{"compound": "YPd3Zn2", "space_group": "P63/mmc", "method": "r²SCAN", "energy of formation [eV/atom]": -0.7}
{"compound": "Rb4CeU3Te8", "space_group": "R-3m", "method": "r2SCAN+rVV10", "energy of formation [eV/atom]": -1.4}
{"compound": "K3Ce2TiS6", "space_group": "C2/m", "method": "r2SCAN+rVV10", "energy of formation [eV/atom]": -1.9}
{"compound": "ordered Rb0.5Na0.5TlI2", "space_group": "P2/m", "method": "r2SCAN+rVV10", "energy of formation [eV/atom]": -1.1}
{"compound": "K2CuBr2Cl2", "space_group": "Cmmm", "method": "r2SCAN+rVV10", "energy of formation [eV/atom]": -1.5}
{"compound": "Sc2FeB6", "space_group": "Pbam", "method": "r²SCAN", "energy of formation [eV/atom]": -0.8}
{"compound": "Sc2BiP", "space_group": "R-3m", "method": "r²SCAN", "energy of formation [eV/atom]": -1.2}
{"compound": "RbAcSnS4", "space_group": "P21/m", "method": "r2SCAN+rVV10", "energy of formation [eV/atom]": -1.5}
{"compound": "MgPt8", "space_group": "I4/mmm", "method": "r²SCAN", "energy of formation [eV/atom]": -0.3}
{"compound": "Y4V2Zn3C3", "space_group": "C2/c", "method": "r²SCAN", "energy of formation [eV/atom]": -0.4}
{"compound": "V6Mo5Sn", "space_group": "Immm", "method": "r²SCAN", "energy of formation [eV/atom]": -0.1}
{"compound": "TaMnNi6", "space_group": "P4/mmm", "method": "r²SCAN", "energy of formation [eV/atom]": -0.3}
{"compound": "Ni2IrCu", "space_group": "Pmm2", "method": "r²SCAN", "energy of formation [eV/atom]": 0.1}
{"compound": "Y4Cu2In5", "space_group": "P2/m", "method": "r²SCAN", "energy of formation [eV/atom]": -0.5}
{"compound": "Mg5Zr3", "space_group": "Cmmm", "method": "r²SCAN", "energy of formation [eV/atom]": 0.1}
{"compound": "K3H2Br3", "space_group": "C2/m", "method": "r2SCAN+rVV10", "energy of formation [eV/atom]": -1.4}